Simulation summary

Formula  System  Method  Remark  Result
Co(0001) with a terrace Cl coverage of 1.2 nm⁻²  etch step *CoCl2 + *Cl → CoCl3(g) (the Co is an adatom, and takes Cl from the terrace), cell area 0.84 nm²  transition-state theory on RPBE//r2SCAN+rVV10  not checked against measurements; a higher saddle may lie on the way; the products lie above the transition state; the saddle may be that of another motion  log10 of the rate constant of crossing the barrier in s⁻¹ (25 °C) 3.7; log10 of the rate constant of crossing the barrier in s⁻¹ (250 °C) 7.7; log10 of the rate constant of crossing the barrier in s⁻¹ (600 °C) 9.8
Si(001)-2x1:H  reaction H* + H* → H2(g) (recombinative desorption) at the two atoms of one dimer (Ge-H and Ge-H), surface supercell of 2.36 nm²  transition-state theory on ωB97M-V//r2SCAN+rVV10 with a CCSD(T) cluster correction  r2SCAN+rVV10 missed its lab check on barriers  log10 of the rate constant of crossing the barrier in s⁻¹ (400 °C) -4.9; log10 of the rate constant of crossing the barrier in s⁻¹ (600 °C) -0.6; log10 of the rate constant of crossing the barrier in s⁻¹ (800 °C) 2.1; log10 of the rate constant of crossing the barrier in s⁻¹ (1000 °C) 3.9
Si(111), with one H on each top Si atom  reaction Si-H* + AlMe3 → Si-AlMe2* + CH4 (ligand exchange on a hydrogen-ended surface), 1.15 nm² cell  transition-state theory on r2SCAN+rVV10  not checked against measurements  log10 of the rate constant of crossing the barrier in s⁻¹ (from the adsorbed state, 300 °C) 3.2; log10 of the rate constant of crossing the barrier in s⁻¹ (from the adsorbed state, 400 °C) 4.5
hydroxylated α-Al₂O₃(0001) with 15.3 bridging OH/nm²  reaction O-H* + W(NtBu)2(NMe2)2 → O-W(NtBu)2(NMe2)* + HNMe2 (first ligand exchange), surface supercell of 1.37 nm²  transition-state theory on r2SCAN+rVV10  this method missed its lab check on barriers; a lower path may exist  log10 of the rate constant of crossing the barrier in s⁻¹ (from the adsorbed state, 100 °C) 2.6; log10 of the rate constant of crossing the barrier in s⁻¹ (from the adsorbed state, 200 °C) 4.5; log10 of the rate constant of crossing the barrier in s⁻¹ (from the adsorbed state, 300 °C) 5.7; log10 of the rate constant of crossing the barrier in s⁻¹ (from the adsorbed state, 400 °C) 6.5
bare α-quartz SiO2(0001), closed by siloxane bridges  etch step (*O)4Si + HF(g) + HF(g) → (*O)3SiF + *OH + HF(g) (HF breaking the Si-O back bond, with a second HF as the proton's relay), in-plane cell area of 1.44 nm²  transition-state theory on HSE06-D3(BJ)//r2SCAN+rVV10 with a ωB97M-V cluster correction  r2SCAN+rVV10 missed its lab check on barriers; a higher saddle may lie on the way; a lower path may exist  log10 of the rate constant of crossing the barrier in s⁻¹ (from the adsorbed state, 25 °C) -39.8; log10 of the rate constant of crossing the barrier in s⁻¹ (from the adsorbed state, 250 °C) -18.3; log10 of the rate constant of crossing the barrier in s⁻¹ (from the adsorbed state, 600 °C) -7.0
α-AlF₃(01-12) carrying one AlF₃ adspecies  ligand transfer F* + AlCl(CH3)2 → CH3* + AlFCl(CH3), which hands CH3 to the added Al atom (originally bonded to 5 F), cell area 1.92 nm²  transition-state theory on HSE06-D3(BJ)//r2SCAN+rVV10  r2SCAN+rVV10 missed its lab check on barriers; a higher saddle may lie on the way; the barrier may be largely the molecule's release from another site; the products lie above the transition state  log10 of the rate constant of crossing the barrier in s⁻¹ (from the adsorbed state, 150 °C) -9.6; log10 of the rate constant of crossing the barrier in s⁻¹ (from the adsorbed state, 250 °C) -5.2; log10 of the rate constant of crossing the barrier in s⁻¹ (from the adsorbed state, 350 °C) -2.3
β-Si₃N₄ (0001) surface with NH₂ and NH densities of 6.0 and 6.0 nm⁻², respectively  reaction N-Ti(NMe2)3* + NH3 → N-Ti(NH2)(NMe2)2* + HNMe2 (co-reactant's ligand exchange; following N-H* + Ti(NMe2)4 → N-Ti(NMe2)3* + HNMe2; the grafted Ti is bonded to one NH of the surface), surface supercell of 1.50 nm²  transition-state theory on r2SCAN+rVV10  this method missed its lab check on barriers  log10 of the rate constant of crossing the barrier in s⁻¹ (from the adsorbed state, 300 °C) 7.0; log10 of the rate constant of crossing the barrier in s⁻¹ (from the adsorbed state, 400 °C) 8.0
monoclinic ZrO₂(001) ALD starting surface with 7.5 bridging hydroxyls (OH) per nm²  reaction O-Hf(NEtMe)3* + H2O → O-Hf(NEtMe)2(OH)* + HNEtMe (co-reactant's ligand exchange; following O-H* + Hf(NEtMe)4 → O-Hf(NEtMe)3* + HNEtMe; the grafted Hf is bonded to two O and one OH of the surface), surface supercell of 1.07 nm²  transition-state theory on r2SCAN+rVV10  this method missed its lab check on barriers; a higher saddle may lie on the way; the barrier may be largely the molecule's release from another site  log10 of the rate constant of crossing the barrier in s⁻¹ (from the adsorbed state, 400 °C) 6.7
otherwise clean Si(001)-2×1, with one C atom just under the site  reaction Cl* + H* → HCl(g) (recombinative desorption) at neighbouring atoms of two dimers in one row (Si-Cl and Si-H), 2.36 nm² cell  transition-state theory on RPBE//r2SCAN+rVV10  r2SCAN+rVV10 missed its lab check on barriers; a bare dimer is flat rather than buckled in some state; a state with two lone dangling bonds may have a lower, spin-polarized form; the products lie above the transition state  log10 of the rate constant of crossing the barrier in s⁻¹ (400 °C) -4.6; log10 of the rate constant of crossing the barrier in s⁻¹ (600 °C) -0.4; log10 of the rate constant of crossing the barrier in s⁻¹ (800 °C) 2.1; log10 of the rate constant of crossing the barrier in s⁻¹ (1000 °C) 3.9
otherwise H-covered AlN(0001)-2×2 with N adatoms  reaction NH2* + H* → NH3(g) (recombinative desorption) at an adatom and the nearest rest atom (N-H and Al-NH2), simulation cell of area 1.00 nm²  transition-state theory on rev-vdW-DF2//r2SCAN+rVV10  r2SCAN+rVV10 missed its lab check on barriers; the products lie above the transition state  log10 of the rate constant of crossing the barrier in s⁻¹ (1100 °C) 5.6; log10 of the rate constant of crossing the barrier in s⁻¹ (1350 °C) 6.6; log10 of the rate constant of crossing the barrier in s⁻¹ (1600 °C) 7.4
clean Si(001)-2×1, strained by +3.0% in its plane  reaction Al (second layer) + Si (top layer) → Al (top layer) + Si (second layer) (direct exchange between the top two layers; the two bonded atoms swap places directly, with no adatom or vacancy to help), 2.51 nm² cell  transition-state theory on RPBE//r2SCAN+rVV10  not checked against measurements; a bare dimer is flat rather than buckled in some state; its electronic state is in doubt; on this stretched face a flat dimer may be lower  log10 of the rate constant of crossing the barrier in s⁻¹ (from an intermediate, 400 °C) 1.9; log10 of the rate constant of crossing the barrier in s⁻¹ (from an intermediate, 600 °C) 4.6; log10 of the rate constant of crossing the barrier in s⁻¹ (from an intermediate, 800 °C) 6.3; log10 of the rate constant of crossing the barrier in s⁻¹ (from an intermediate, 1000 °C) 7.4
clean Si₀.₇₅Ge₀.₂₅(001)-(2×1) strained to Si (−1.0%)  reaction Si2H6(g) → Si2H5* + H* (dissociative adsorption) at the two atoms of one dimer (bare Si and bare Si), surface supercell of 2.36 nm²  transition-state theory on rev-vdW-DF2//r2SCAN+rVV10  r2SCAN+rVV10 missed its lab check on barriers; one random arrangement of the alloy  log10 of the rate constant of crossing the barrier in s⁻¹ (from the adsorbed state, 800 °C) 10.6; log10 of the rate constant of crossing the barrier in s⁻¹ (from the adsorbed state, 1000 °C) 10.7